Computed values

r2SCAN gives Mg₅In [R32] a ρ of 2.91 g/cm³, a formation energy with respect to competing phases of 18 meV atom⁻¹, a cohesive energy per atom of 1.88 eV atom⁻¹ and a total density of states (TDOS) at EF of 0.35 per eV per atom.
PBEsol gives ThCo₂B₂ [I4/mmm] a magnetization M of 0.0 μ_B/atom.
r2SCAN+rVV10 gives KY₂S₃ [P-3m1] a ρ of 3.65 g/cm³, a formation energy with respect to competing phases of 9 meV atom⁻¹, a cohesive energy per atom of 5.37 eV atom⁻¹ and a total density of states (TDOS) at EF of 0.23 per eV per atom.
r2SCAN+rVV10 predicts that Ag₂CdSiO₄ [Pna2₁] has a V/N of 14 Å³ per atom.
r2SCAN predicts that Re₂O₅(SO₄)₂ [Pbcm] has a high-frequency dielectric constant ε∞ (r2SCAN) of 3.57.
r2SCAN predicts that CsNaZrO3 [I4mm] has a magnetization M of 0.0 μ_B/atom.
G₀W₀@r2SCAN predicts that Hg₃Ta₂O₂F₈ [P1] (start: r²SCAN) has a smallest direct quasiparticle gap from G0W0 on top of r2SCAN of 3.11 eV and a ΔEg (direct minus fundamental, G0W0 from r²SCAN) of 0.04 eV.
r2SCAN+rVV10 gives CaBiO2Br [C2/m] a V/N of 19 Å³ per atom.